r²SCAN gives the (0001) face of CrN [#194] (terminated by a half-occupied layer of N over Cr and N) a mean surface energy of 2.85 J/m² and a mean tensile surface stress averaged over directions of 1.7 N/m.
r²SCAN predicts that the (10$\bar{1}$1) face of LaPt$_5$ [#191] (terminated by a half-occupied layer of Pt over Pt and Pt and, on the other side, terminated by a half-occupied layer of Pt over LaPt$_2$) has a mean surface energy of 1.81 J/m² and a mean tensile surface stress averaged over directions of 1.9 N/m.
r²SCAN predicts that the (111) face of FeSi-type RuGe (terminated by Ru over 3 Ge and, on the other side, terminated by Ge over 3 Ru) has a mean surface energy of 1.90 J/m² and a mean tensile surface stress averaged over directions of 1.8 N/m.
r²SCAN gives the (001) surface of NaAuIn2 [Cmcm] (ending in NaAu over In and, on the other side, ending in In over In) a mean surface energy of 0.80 J/m² and a mean tensile surface stress averaged over directions of 0.2 N/m.
r2SCAN+rVV10 gives the (152) surface of Cd3Zn2TeSe4 [Imm2] (ending in Cd2Se over CdZn2TeSe3 and, on the other side, ending in CdZn2TeSe3 over Cd2Se) a mean surface energy of 0.44 J/m² and a mean tensile surface stress averaged over directions of 0.4 N/m.
r²SCAN gives the (110) surface of Ti5Ge [Cmmm] (ending in Ti over Ti, Ti, Ti and Ge and, on the other side, ending in Ti over Ge) a mean surface energy of 1.90 J/m² and a mean tensile surface stress averaged over directions of 2.0 N/m.
r²SCAN predicts that the (10$\bar{1}$) face of Rh$_3$IrGe$_4$ [#6] (terminated by Ge over Ge and 2 Rh and, on the other side, terminated by Ge over Ge and RhIr) has a mean surface energy of 1.61 J/m² and a mean tensile surface stress averaged over directions of 2.3 N/m.
r²SCAN predicts that the (0001) face of ScMnGe [#189] (terminated by Sc$_3$Ge over Mn$_3$Ge$_2$ and, on the other side, terminated by Mn$_3$Ge$_2$ over Sc$_3$Ge) has a mean surface energy of 1.69 J/m² and a mean tensile surface stress averaged over directions of 1.1 N/m.
r²SCAN gives the (110) face of BeZnGe$_2$As$_4$ [#82] (terminated by BeGeAs$_2$ over As and, on the other side, terminated by As over ZnGe) a mean surface energy of 0.80 J/m², an empty surface states below conduction bottom of 0.49 eV and a mean tensile surface stress averaged over directions of 0.7 N/m.
r²SCAN gives the (10$\bar{1}$1) face of Zr$_2$Co$_3$Ir [#166] (terminated by a half-occupied layer of Zr over Co and, on the other side, terminated by a half-occupied layer of Zr over Co$_2$Ir) a mean surface energy of 2.45 J/m² and a mean tensile surface stress averaged over directions of 2.6 N/m.
r2SCAN+rVV10 predicts that the (100) face of La$_2$NiSb [#62] (terminated by Sb over La and, on the other side, terminated by Ni over La) has a mean surface energy of 1.04 J/m² and a mean tensile surface stress averaged over directions of 0.9 N/m.
r²SCAN predicts that the (012) surface of MnFe3B4 [Pm] (ending in 2 B over 2 Fe and, on the other side, ending in 2 B over MnFe) has a mean surface energy of 2.13 J/m² and a mean tensile surface stress averaged over directions of 5.1 N/m.